Computed values

At the B3LYP-D4/C-PCM with 12 explicit outer waters level, [In(C<sub>3</sub>H<sub>11</sub>N<sub>2</sub>)(OH)(H<sub>2</sub>O)<sub>4</sub>]³⁺(aq) (octahedral, singlet, ligand bound by 1 amine N, protonated at amine N; ligand, in any protonation state: 1,3-diaminopropane) shows an average In–N(amine) bond length of 2.244 Å, an average In–O(hydroxide) bond length of 2.100 Å, an average In–O<sub>w</sub> bond distance of 2.242 Å, a number of solute–outer water hydrogen bonds with the solute as donor of 11 and a n<sub>HB</sub> accepted from outer-shell waters of 2.
According to B3LYP-D4/C-PCM with 12 explicit outer waters, [In(C<sub>2</sub>H<sub>8</sub>N<sub>2</sub>)(H<sub>2</sub>O)<sub>4</sub>]³⁺(aq) (octahedral, singlet, ligand bound by 2 amine N; ligand, in any protonation state: ethylenediamine) has an average In–N(amine) bond length of 2.256 Å, an average In–O<sub>w</sub> bond distance of 2.223 Å, a number of solute–outer water hydrogen bonds with the solute as donor of 11 and a n<sub>HB</sub> accepted from outer-shell waters of 3.
At the B3LYP-D4/C-PCM with 12 explicit outer waters level, [In(CH<sub>5</sub>N)(H<sub>2</sub>O)<sub>5</sub>]³⁺(aq) (octahedral, singlet, ligand bound by 1 amine N; ligand, in any protonation state: methylamine) shows an average In–N(amine) bond length of 2.236 Å, an average In–O<sub>w</sub> bond distance of 2.213 Å, a number of solute–outer water hydrogen bonds with the solute as donor of 10 and a n<sub>HB</sub> accepted from outer-shell waters of 2.